{"formula": "GaOsThY", "sg": "Amm2, No. 38", "xc": "DFT (r2SCAN)", "interband ε2 (0.5 eV)": 56, "interband ε2 (0.75 eV)": 48, "interband ε2 (1 eV)": 36, "interband ε2 (1.25 eV)": 37, "interband ε2 (1.5 eV)": 36, "interband ε2 (2 eV)": 22}
{"formula": "AuY2O4", "sg": "I4/mmm, No. 139", "xc": "DFT (r2SCAN)", "mean Bader basin volume (Y) [Å³]": 12.8, "mean Bader basin volume (Au) [Å³]": 18.3, "mean Bader basin volume (O) [Å³]": 12.7}
{"formula": "Sn2AuTe", "sg": "R-3m, No. 166", "xc": "r2SCAN+rVV10", "mean Bader charge (Au) [e]": -0.85, "mean Bader charge (Sn) [e]": 0.69, "mean Bader charge (Te) [e]": -0.54}
{"formula": "Ba2GeO4", "sg": "Pna2_1, No. 33", "xc": "DFT (r2SCAN)", "elastic constant (C11) [GPa]": 147, "elastic constant (C12) [GPa]": 43.7, "elastic constant (C13) [GPa]": 45.3, "elastic constant (C22) [GPa]": 83.0, "elastic constant (C23) [GPa]": 44.8, "elastic constant (C33) [GPa]": 116}
{"formula": "InYCaBr6", "sg": "P-31c, No. 163", "xc": "r2SCAN+rVV10 shifted to the HSE06 gap", "onset of direct absorption at 1 per μm [eV]": 4.00, "theoretical onset above band gap [eV]": 0.25, "onset of direct absorption at 10 per μm [eV]": 4.18, "direct absorption at 589 nm [per μm]": 0.00, "efficiency of an ideal solar cell 0.5 μm thick by direct absorption [%]": 0.0}
{"formula": "Ag5Y", "sg": "C2/m, No. 12", "xc": "DFT (r2SCAN)", "mean Bader charge (Y) [e]": 1.72, "mean Bader charge (Ag) [e]": -0.34}
{"formula": "TiSb", "sg": "Cmcm, No. 63", "xc": "DFT (r2SCAN)", "electrons per atom (filled shells, Ti 3d)": 3.0, "band centre from the Fermi level (filled shells, Ti 3d) [eV]": -1.50, "electrons per atom (filled shells, Sb 5s)": 1.6, "band centre from the Fermi level (filled shells, Sb 5s) [eV]": -9.73, "electrons per atom (filled shells, Sb 5p)": 3.6, "band centre from the Fermi level (filled shells, Sb 5p) [eV]": -3.27}
{"formula": "Na4Sc3AlTe8", "sg": "R-3m", "xc": "r2SCAN+rVV10", "mean Bader charge (Na) [e]": 0.85, "mean Bader charge (Sc) [e]": 1.71, "mean Bader charge (Al) [e]": 1.91, "mean Bader charge (Te) [e]": -1.31}
{"formula": "AgPH2Se4", "sg": "P1, No. 1", "xc": "DFT (r2SCAN)", "volume [Å³/atom]": 23.6}
{"formula": "Au3RbS2", "sg": "P-3m1, No. 164", "xc": "r2SCAN+rVV10", "bulk over shear modulus": 2.70, "longitudinal sound speed [km/s]": 1.96, "transverse sound speed [km/s]": 0.98, "mean sound speed [km/s]": 1.10, "Debye temperature [K]": 110, "minimum lattice thermal conductivity [W/(m K)]": 0.25}
{"formula": "Fr4RbHg3F12", "sg": "Im-3m", "xc": "DFT (r2SCAN)", "net magnetic moment [μB/atom]": 0.05}
{"formula": "Ni3Rb2Se4", "sg": "Fmmm, No. 69", "xc": "hybrid DFT (HSE06)", "theoretical band gap [eV]": 1.74}